First-principles data

formula  space group  system  method  remark  result
CaCo₂Sn₂ (101)  #139  3.9 Å thin film  PBEsol+SOC  -  magnetization M 0.40 Bohr magnetons per atom
HfRhPtAl  #119  point defect Ga_Al, sublattice concentration 1/8  PBEsol  -  ΔE_sub 0.34 eV
In₆AlPAs₆  #44  neutral point defect Pᵢ, 28 atoms per supercell  PBEsol  -  computed energy separation between the highest filled and lowest empty states 0.000 eV
Sr2OTe  Cmcm  (110) surface, 12.2 Å film  TASK  -  electron affinity (EA) 0.60 eV
Ba2Pd4GaSb3  P-4m2  neutral Sb vacancy (4-fold site), 30-atom cell  PBEsol  -  DOS within ~0.4 eV of EF 0.579 states/eV per atom
In₃Ga₂As₂Sb₃  #160  point defect Te_As (next to 4 In), sublattice concentration 1/8  r²SCAN+SOC  doubtful: it includes the strain energy of another functional's geometry  ΔE_sub 0.41 eV
ordered NbAs₀.₅P₀.₅  #8  neutral point defect V_Nb (site 4 of 4), relative to the pure elements, supercell of 24 atoms  r²SCAN  -  formation energy 4.07 eV
zinc metasilicate  #62  neutral point defect V_Si, relative to the pure elements, supercell of 40 atoms  SevenNet-l3i5 (machine-learned potential)  doubtful: the cells may differ in a second way, such as a distortion that only some of them made, so their differences needn't come from the stated change  formation energy 10.98 eV
ZrIr₂Cu  #123  -  PBEsol  -  DOS within ~0.4 eV of EF 0.699 states/eV per atom; VRH shear modulus G 110.0 GPa; E_VRH 286.6 GPa; second-order elastic constant C11 358.2 GPa; second-order elastic constant C12 173.0 GPa; second-order elastic constant C13 193.4 GPa
NbW₂MoCo₈  #115  point defect Bi_W, sublattice concentration 1/4  r²SCAN+rVV10  -  DOS within ~0.4 eV of EF 0.985 states/eV per atom; spin polarisation near the Fermi level -37.64 %; net μ_spin per cell 30.21 μB; highest spin magnetic moment among all atomic sites 1.900 μB
BaSe₂S (100)  #113  3.5 Å thin film  PBEsol+D3(BJ)  -  electron affinity (EA) 3.47 eV
Cs₂VF₄ (001)  #139  7.3 Å thin film  PBEsol+DMFT  not the ground state  maximum dynamically screened moment of a d shell in the paramagnetic state 2.967 μB; largest equal-time local magnetic moment of any d shell 3.002 μB
SnPtTe₂S₂  #2  -  rev-vdW-DF2  -  reflectivity at 589 nm 50.96 %; refractive index at 589 nm 3.910; optical constant k at λ = 589 nm 2.790; refractive index at 193 nm 1.321; optical constant k at λ = 193 nm 2.023
SrAl₂As₂ (112̄0)  #194  8.0 Å thin film  PBEsol  -  computed lowest direct bandgap 0.737 eV
ordered ScAs₀.₅Sb₀.₅ (112̄0)  #166  7.9 Å thin film  PET-OMat-S (machine-learned potential)  -  surface energy per unit area 1.08 J/m2
Ga9NAs8  P31m  neutral H interstitial, 36-atom cell, from the pure elements  PBEsol  -  formation energy 0.43 eV